First-principles data

formula, system, theory, remark, result
amorphous TiO2 with 4.1 OH per nm², "reaction O-[C4H12NSi]* + MoO2Cl2 → O-MoOCl2(O[C4H12NSi])* at a full inhibitor layer of bis(dimethylamino)dimethylsilane (bound by SiMe2(NMe2)2 + H* → SiC4H12N* + C2H7N; 2.0 per nm²), less one molecule per cell,, 1.46 nm² cell", r2SCAN+rVV10, one patch of a glass that a learned potential made, reacting Si-O distance at the transition state (shorter of two) 1.80 Å; reacting Si-O distance at the transition state (longer of two) 2.01 Å; reacting Mo-O distance at the transition state 2.03 Å
amorphous SiO2 with 4.1 OH per nm², "reaction O-[C3H9Si]* + Hf(OtBu)4 → O-Hf(OtBu)3* + [C3H9Si]OtBu (Hf(OtBu)4 = tetrakis(tert-butoxo)hafnium) at a full inhibitor layer of (dimethylamino)trimethylsilane (bound by SiMe3(NMe2) + H* → SiC3H9* + C2H7N; 2.8 per nm²), less one molecule per cell,, 1.45 nm² cell", r2SCAN+rVV10, one patch of a glass that a learned potential made; the slab has a lower form, reacting Si-O distance at the transition state (shorter of two) 1.75 Å; reacting Si-O distance at the transition state (longer of two) 2.16 Å; reacting Hf-O distance at the transition state (shorter of two) 2.19 Å; reacting Hf-O distance at the transition state (longer of two) 2.91 Å